- Mo(110) with half a monolayer of O adsorbed at three-fold hollows in a (2×1) pattern, surface Mo atom (bonded to O and 10 Mo, and to O and Ru of the adsorbate; 1.1 Å below the adsorbate-free surface's top heavy atom) beside reacted RuO4 (split into O3Ru (on Mo) and O (on Mo)), coverage 0.89 × 10¹⁴ cm⁻²: r²SCAN ΔSCF on r²SCAN+rVV10 geometries (remark: its lab check passed, but had no case like this; other products may be lower) core-level Mo 3d5/2 binding energy (from the Fermi level, calibrated to one measured line) 228.23 eV, core-level Mo 3d5/2 binding-energy shift (relative to the substrate's own line) 0.33 eV, initial-state part of the Mo 3d5/2 shift (relative to the substrate's own line) 0.41 eV, final-state (screening) part of the Mo 3d5/2 shift (relative to the substrate's own line) -0.08 eV